DFT results

L11 NiCu (10-10) (4.3 Å thick film) was studied in RPBE (remark: doubtful: it includes the strain energy of another functional's geometry), where its surface energy σ equals 1.6 J/m^2.
ordered AlP0.5As0.5 (space group P-4m2) was studied in PBE+D3, where its calculated largest energy gap near the Fermi level equals 1.341 eV and its calculated ε(lowest unoccupied) − ε(highest occupied) equals 1.341 eV.
Within DFT (PBE), the V_{Si}⁰ defect in Ge2SiN4 (space group Cc) (28-atom supercell, elemental reference states) is found to have a formation energy E_f of 9.6 eV.
intermetallic PtAg (11-20) (space group P-6m2) (5.6 Å thick film) was studied in EAM (force field), where its surface energy σ equals 1.8 J/m^2.
The Hg_{Al} defect (6-fold site) in Ga2Al2SiO8 (space group Cm) (substitution level 1/4) was studied in DFT (PBE), where its substitutional energy equals 8.8 eV.
Within DFT (PBEsol), the (010) face of ruthenium iridium oxide RuIrO4 (space group Cmmm) (9.5 Å thick film) is found to have a calculated band-gap energy of 0.0 eV.
Within DFT (PBE), the H_{i}⁰ defect in w-BN (space group P63mc) (48-atom simulation cell, +2.4% equibiaxial strain parallel to (0001)) (remark: doubtful) is found to have a largest local magnetic moment (spin contribution) of 0.354 μB.
The O_{i}⁰ defect in CsIO3 (space group R3m) (35-atom supercell, elemental reference states) was studied in DFT (PBEsol), where its formation energy E_f equals 1.3 eV.
ordered In0.4Ga0.4Al0.2P (space group Cm) was studied in DFT (PBEsol), where its volume equals 22 Å^3/atom.
PdPtSTe (space group R3m) was studied in r2SCAN+D3(BJ), where its lattice parameter a equals 3.802 angstrom, its unit-cell parameter c equals 18.96 angstrom, its density equals 9.679 g cm⁻³, its average nearest-neighbour interatomic distance equals 2.470 angstrom and its mean layer spacing equals 6.320 angstrom.
Within DFT (PBE), Mg (space group R-3m) is found to have a DOS within ~0.2 eV of EF of 0.397 states/eV per atom.
Within r2SCAN meta-GGA, the H_{i}⁰ defect in yttrium titanium silicide YTiSi (space group P4/nmm) (24-atom supercell, elemental reference states) (remark: doubtful: it includes the strain energy of another functional's geometry) is found to have a formation energy E_f of -0.8 eV.
Within PET-MAD-S 1.6 (machine-learned potential), ordered Zr2AlSb0.5P0.5 (space group Pm) is found to have a volume of 20 Å^3/atom.
ordered Al0.75In0.25 (100) (space group I4/mmm) (10.5 Å thick film) was studied in DFT-LDA (remark: doubtful: it includes the strain energy of another functional's geometry), where its surface energy σ equals 0.9 J/m^2.
Within vdW-DF, the V_{Ge}⁰ defect in SnGeSiN4 (space group P21/m) (28-atom supercell, elemental reference states) (remark: doubtful: it includes the strain energy of another functional's geometry) is found to have a formation energy E_f of 7.3 eV.
Within DFT (PBE), the Al_{Ti}⁰ defect (site 1 of 2) in intermetallic Ti2TaRuAl8 (space group Amm2) (periodic cell with 36 atoms) is found to have a DOS within ~0.4 eV of EF of 0.540 states/eV per atom.